DFT results

| compound | space group | system | functional | remark | result |
|---|---|---|---|---|---|
| Ru2GeSi | No. 26 | - | MACE-MPA-0 (machine-learned potential) | - | Hill shear modulus 107.5 GPa; Hill Young's modulus EH 272.4 GPa; Poisson's ratio (Hill) 0.266; aggregate compressional wave velocity VP 6.224 km/s; aggregate shear-wave velocity VS 3.513 km/s; Debye temperature from elastic constants 477.9 K |
| Li8CrO6 | No. 148 | - | PET-OMat-S (machine-learned potential) | - | atomic volume 8 A^3/atom |
| Sr4V6WO16 | I-43m | - | PBE+U | - | atomic volume 20 A^3/atom |
| Ca3Cu2O4Cl2 | No. 139 | -1% biaxial strain in the (001) plane | PBE | doubtful | electronic DOS in a window of about ±0.4 eV centered on the Fermi energy 0.141 states/eV per atom |
| InGa2AlO6 | No. 146 | - | PBEsol | doubtful | hole effective mass (harmonic mean over directions) 1.667 m_e |
| hexagonal MoP | - | -1.6% biaxial strain in the (0001) plane | LDA | - | lowest Γ-point phonon frequency excluding acoustic modes (imaginary reported as negative) 427.7 cm⁻¹ |
| TaSnSe4 | No. 10 | +4.5% uniaxial strain along [001], other dimensions held | LDA | doubtful: it includes the strain energy of another functional's geometry | strain energy 22.22 meV per atom |
| In2GaAs3 | No. 156 | - | PET-OMat-S (machine-learned potential) | - | K0 52 GPa |
| tapiolite-(Mn) (MnTa2O6) | - | - | r2SCAN | - | magnetization M 0.6 μ_B/atom |
| Cu3Au-type PtCu3 | - | - | PW91 | - | electronic DOS in a window of about ±0.2 eV centered on the Fermi energy 0.417 states/eV per atom; Hill shear modulus 50.10 GPa; Hill Young's modulus EH 136.2 GPa; C11 199.0 GPa; C12 142.4 GPa; C44 73.36 GPa |
| GeSb2S4 | No. 160 | - | LDA | - | atomic volume 22 A^3/atom |
| Li2Zn2GaSb | No. 6 | -3.6% biaxial strain in the (001) plane, other dimensions held | r2SCAN+rVV10 | - | electronic DOS in a window of about ±0.4 eV centered on the Fermi energy 0.135 states/eV per atom |
| Ga2PAs | No. 160 | on the lattice of In2PAs | PBEsol | - | lowest Γ-point phonon frequency excluding acoustic modes (imaginary reported as negative) 73.96 cm⁻¹ |
| BaZrAg2Sb4 | No. 99 | - | PBEsol | - | atomic volume 26 A^3/atom |
| CaCu5 | F-43m | - | PBE | - | ΔEf -0.1 eV/atom |
| BeLa2P2Te | No. 187 | - | optB88-vdW | - | atomic volume 32 A^3/atom |